| Crystal | Space group | Case | Method | Remark | Result |
|---|---|---|---|---|---|
| hydroxylated α-Al₂O₃(0001) surface with 15.3 bridging OH groups per nm² | - | surface O atom (bonded to 2 Al, and to V of the adsorbate; accepting an H bond from O; level with the adsorbate-free surface's top heavy atom) beside the adsorbed product of the step O-H* + VOCl3 → O-VOCl2* + HCl, coverage 0.73 per nm² | HSE06 ΔSCF on r2SCAN+rVV10 geometries | its lab check passed, but had no case like this; the product may have lower forms | core-level O 1s binding energy (from the vacuum level of the adsorbate-free surface, calibrated to one measured line) 534.34 eV; core-level O 1s binding-energy shift (relative to the substrate's own line) 0.19 eV |
| wurtzite zinc oxide | - | vacancy–vacancy complex (Vac(Zn)–Vac(O)), net spin 1 μB at charge +1 and 0 μB at charge 0 | r2SCAN + one-dimensional multiphonon theory with HSE06 coupling | one charge would lose its carrier to a band; other routes probably dominate; such values missed their lab check badly, and real capture can be far faster | direct multiphonon capture cross-section at 300 K (electron capture at charge +1) 4.5e-22 cm² |
| gaseous Mo(CO)5(N2) | - | name: pentacarbonyl(dinitrogen)molybdenum | G0W0@ωB97X-D3(BJ)//ωB97X-D3(BJ) | not checked against measurements | binding energy of occupied level 1 (counted from the highest, with levels of like energy grouped) 8.1 eV; binding energy of occupied level 2 (counted from the highest, with levels of like energy grouped) 8.3 eV; binding energy of occupied level 3 (counted from the highest, with levels of like energy grouped) 13.8 eV; binding energy of occupied level 4 (counted from the highest, with levels of like energy grouped) 14.3 eV; binding energy of occupied level 5 (counted from the highest, with levels of like energy grouped) 15.3 eV; binding energy of occupied level 6 (counted from the highest, with levels of like energy grouped) 15.4 eV |
| hydroxylated anatase TiO2(001), with 4.7 terminal OH per nm² | - | surface O atom (bonded to Ti, and to Ti of the adsorbate; 0.4 Å above the adsorbate-free surface's top heavy atom) beside the adsorbed product of the step O-TiCl3* + H2O → O-TiCl2(OH)* + HCl (earlier: TiCl4 binds at O-H and loses Cl as HCl), coverage 0.78 per nm² | r2SCAN+rVV10 | the real surface's full reconstruction is left out; the product may have lower forms | bond length O-Ti 1.88 Å; bond length O-Ti (to the adsorbate) 1.79 Å |
| initially bare TiN(100) with 5.6 O_N substitutions per nm² | - | recoil ejection of TiO from the surface, kick along the outward normal to the group TiO as a whole with ligands that it shared with its neighbours, which has 3 Ti-N, 1 Ti-O and 4 O-Ti bonds to the surface and whose Ti lies 0.27 Å below the highest atom, 0.71 nm² cell at 0 K, one trajectory after a recoil of 11.17 eV | r2SCAN molecular dynamics | - | magnetic moment within the TiO's atomic spheres (at 101.69 fs) 1.38 μB; magnetic moment within the TiO's atomic spheres (at 132.32 fs) 1.14 μB; magnetic moment within the TiO's atomic spheres (at 166.22 fs) 1.29 μB |
| amorphous In-Ga-Zn-O (In:Ga:Zn = 4:1:1) | - | In atom (bonded to 4 O at 2.03 to 2.20 Å), defect-free, quenched sample 6 | HSE06 on r2SCAN geometries | such values missed their lab check, which had only other elements; a learned potential made the glass; the sign means little, as η is near 1 | quadrupole coupling C_Q of ¹¹⁵In -320 MHz |
| cubic Y2O3 | Ia-3 | Cl on O's site, charge -1, spin 1, about C1 symmetry, nucleus: O with 4 Y at 2.23 to 2.28 Å, 6.76 Å from the atom with the most spin | r2SCAN on HSE06 geometries | - | quadrupole coupling eQVzz/h of ¹⁷O -0.85 MHz; net spin on the atom (in its Voronoi cell) 0.067 electrons |
| initially bare hexagonal La2O3(0001), after replacing 3.3 O per nm² by 2 F each | - | 1.20 nm² cell | r2SCAN+rVV10 | a rebuilt layer, which a real surface needn't reach; from a provisional projection | mean F-La ICOHP (added F bonded to 3 La) -2.41 eV; mean F-La bond order ICOBI (added F bonded to 3 La) 0.27 |
| zinc-blende gallium arsenide | No. 216 | Cu replacing Ga (Cu(Ga)), net spin 1 μB at charge -1 and 0 μB at charge -2 | DD-r2SCAN | such values missed their lab check | vertical emission energy if radiative (electron capture at charge -1) 0.67 eV; vertical photoionization energy (electron release from charge -2) 0.85 eV; vertical emission energy if radiative (hole capture at charge -2) 0.50 eV; vertical photoionization energy (hole release from charge -1) 0.68 eV |
| HfSiO4 | I41/amd | Ru on Si's site | HSE | a further charge may be stable | highest stable charge 2 e; lowest stable charge -4 e |
| one Br atom on free-standing monolayer h-BN with a four-atom hole (one N and its three neighbours) whose 6 rim atoms each carry one H | - | - | RPBE-D3(0) on r2SCAN+rVV10 geometries | r2SCAN+rVV10 missed the one such barrier measured; the atom probably desorbs more easily than it passes; partly strain, at r2SCAN+rVV10's lattice constant | barrier to pass through the sheet from where it lands 1.78 eV; barrier to pass through the sheet from its deepest site 1.79 eV |
| clean GaN(101̄0) slab | - | Cl atom (bonded to Al, and to Ga of the surface; one of 2 alike) of intact adsorbed AlCl3, coverage 1.01 per nm² | r2SCAN ΔSCF on r2SCAN+rVV10 geometries | not checked against measurements; at best metastable, as a reacted form is lower | core-level Cl 2p3/2 binding-energy shift (relative to Cl bonded to Al in gaseous AlCl3) -2.40 eV; initial-state part of the Cl 2p3/2 shift (relative to Cl bonded to Al in gaseous AlCl3) -0.42 eV; final-state (screening) part of the Cl 2p3/2 shift (relative to Cl bonded to Al in gaseous AlCl3) -1.98 eV |
| GeH₄ + SiCl₄ → GeH₃Cl + SiHCl₃ TS (ligand exchange, gas phase) | - | singlet path | ωB97X-D3(BJ) | - | Si-H distance (forming bond) 1.59 Å; Si-H Mayer bond order (forming bond) 0.56 |
| amorphous HfO2 on monolayer MoS2 | - | S atom (bonded to 3 Mo at 2.35 to 2.37 Å; 3.1 Å from the defect's centre; 1.5 Å into the monolayer MoS2 from the other interface) at an S vacancy (charge -2; spin moment 2 μB; 1.5 Å into the monolayer MoS2 from the interface) in a stack | HSE06 on HSE06+D3(BJ) geometries | one small model of the interface | intrinsic-atomic-orbital (IAO) charge of S (ground state) -0.22 e |
| HO₂⁻-mediated cleavage of the Si-N bond of the silicon nitride cluster model Si(NH₂)(OH)₂-N(SiH₃)₂ in water, the O-O bond of HO₂⁻ staying intact | - | 3 further explicit waters, etchant at 1 mol/L, associative path | r2SCAN-D4/SMD//B3LYP-D4 | this method missed its lab check; in ωB97M-V/SMD it lies below a neighboring minimum, so is no barrier from that side | Gibbs energy of the fourth transition state relative to the separated reactants (H transfer, 25 °C) 25.1 kJ/mol |
| 8-formula-unit perovskite SrTiO₃ cell containing 1 In and 1 Nb in place of Ti atoms | - | lowest arrangement found, stress-free, space group P1, pseudocubic axes a ≤ b ≤ c | GGA-PBEsol | not checked against measurements; omits the quantum motion that keeps real SrTiO3 non-polar; includes local shifts around the defects | mean polar displacement of Ti along a 0.050 Å; mean polar displacement of Ti along b 0.054 Å; mean polar displacement of Ti along c 0.104 Å |
| amorphous In-Ga oxide (In:Ga = 2:1) | - | In atom (with a share of the trapped electrons; neighbours O at 2.16, 2.18, 2.18 and 2.21 Å; nearest metal In at 2.83 Å; 2.98 Å from the defect) at interstitial H (charge -1; as a hydroxyl; nearest metals In at 2.8 Å, In at 2.9 Å, Ga at 2.9 Å, In at 3.0 Å and In at 3.1 Å) | HSE06 on r2SCAN geometries | such values missed their lab check, which had only other elements; a learned potential made the glass; metals trap two of the electrons, and in HSE06 such forms are almost never as stable as charge +1; includes a lasting rearrangement of the glass | quadrupole coupling C_Q of ¹¹⁵In 243 MHz; field-gradient asymmetry η 0.69 |
| short-circuited Ni/PbZr₀.₅Ti₀.₅O₃/Ni heterostructure (tetragonal P4mm film, all layers (001)-oriented) | - | 16 cation planes thick, ending in (Zr,Ti)O2 below and PbO above, ordered alloy, fcc Ni strained to fit the film, single domain | PBEsol on r2SCAN+rVV10 geometries | not checked against measurements; an interface reacted; carriers spilled into the film in r2SCAN+rVV10, so barriers and fields reflect a pinned band edge, not the interface | difference between the polarities in the two interfaces' mean electron barrier (polarized up minus down) 0.70 eV |
| a single In adatom on Mo(211) | - | - | transition-state theory on r2SCAN+rVV10 | this method missed its lab check on barriers; the program warned about an electronic state; the slab's magnetism may be an artefact; the prefactor is assumed, and may be tenfold off | rate per path of exchange with a surface atom (25 °C) 1.4e-17 s⁻¹; rate per path of exchange with a surface atom (100 °C) 9.9e-12 s⁻¹; rate per path of exchange with a surface atom (250 °C) 4.6e-05 s⁻¹; rate per path of exchange with a surface atom (400 °C) 0.23 s⁻¹ |
| adsorbed Ti(CH₃)Cl₃ on the Al-terminated (110) surface of Al₃Ti at a preadsorbed Al coverage of 17.1 atoms nm⁻² | - | 1.4 nm² cell | rev-vdW-DF2 | this method missed its lab check on clean surfaces | adsorption energy (negative if bound) -0.47 eV |
| amorphous gallium zinc oxide with an atomic Ga:Zn ratio of 1:5 | - | O atom (bonded to 1 Ga and 3 Zn; 3.69 Å from the defect) at interstitial H (charge -1; as a hydroxyl; nearest metals Ga at 2.2 Å, Ga at 2.5 Å, Zn at 2.6 Å, Zn at 2.6 Å and Zn at 2.9 Å) | r²SCAN | not checked against measurements; a learned potential made the glass; it may ionize in a larger cell; metals trap two of the electrons, and in HSE06 such forms are almost never as stable as charge +1; without the cell's charged background, about 0.2 eV higher per unit of positive charge; with the core hole its sign may differ | initial-state O 1s binding-energy shift (relative to its element's mean in the defect-free film) 0.42 eV; initial-state O 1s binding-energy shift (relative to the same atom without the defect) 0.08 eV |
| reaction Pt(CH₃)₂(CO)₂* → Pt(CH₂)(CH₃)(CO)₂* + H* on Si-terminated PtSi(011) (axes b < a < c) precovered with 5.7 I per nm² | - | 1.58 nm² cell | optB88-vdW//rev-vdW-DF2 | the same calculation in rev-vdW-DF2 missed its lab check on clean surfaces' barriers; the surface itself rearranges; it binds differently on the clean surface | energy of the transition state less that on the clean surface, both relative to the gas 2.72 eV |
| the aqueous cleavage of the Ti-N bond of TiF3-NHTi(OH)3 (a cluster model of the oxidised surface of a nitride of Ti) by HCl | - | 3 further explicit waters, etchant at 1 mol/L, its parts already together, a path on which the metal first binds the new group | LC-ωPBE-D3(BJ)/SMD//B3LYP-D4 | this method missed its lab check; the metal has fewer neighbors than in many solids, so may react far more easily than its film; the metal may hold too few waters; ωB97M-V's barriers on metals are below measured ones; forms with a further bridge, which can be much lower, were left out | Gibbs energy barrier at 25 °C (largest rise from the reactants or any minimum reached first) 45.1 kJ/mol; log10 of the Eyring rate per bond in s⁻¹ (25 °C, 1 mol/L of preassociated etchant) 4.9 |
| RhSi | Pnma | S migration by the interstitial mechanism, on the way S takes a site of Si and pushes that atom out | r2SCAN+rVV10 on rescaled r2SCAN geometries | not checked against measurements | migration barrier for diffusion along [010] (without zero-point energy) 1.36 eV; migration barrier for diffusion along [010] (with zero-point energy from r2SCAN) 1.32 eV |